compound  space group  method  field gradient Vzz at I [10²¹ V/m²]  asymmetry η of the gradient at I  frequency of ¹²⁷I's highest NQR line [MHz]
SnI2Cl6  P-1  DFT (r2SCAN)  197.66  0.00  986.5